Simulation summary

We ran RPBE//r2SCAN+rVV10 on initially clean m-HfO2(-111) with an adsorbed HCl density of 1.5 × 10¹⁴ cm⁻² (simulation cell with a 1.31 nm² cross-section parallel to the surface) and found that its shift of the vacuum level from the unmodified surface (against the potential deep in the slab) is 0.11 eV.